Calculations on tetragonal RbBa2Mn2F11 (I4/mmm, tetragonal) with r2SCAN+U yield a basal-plane hole effective mass of 13 mₑ. With r2SCAN+U+rVV10, we obtain for CoPaI6 (P-31m) a basal-plane hole effective mass of 12 mₑ and an effective hole mass along the crystallographic c axis of 22 mₑ. Calculations on monoclinic AgPuS2 (P21/m, monoclinic) with r2SCAN yield a m* of holes at 11° from the c-axis of 4.5 mₑ, a mh* (∥ b) of 12 mₑ and a mh at 11° to the (100) plane normal of 47 mₑ. With r2SCAN, we obtain for monoclinic NaPd(SO4)2 (C2/m, monoclinic) a mh* (∥ b) of 3.4 mₑ and an a-axis hole mass mh,a of 6.5 mₑ.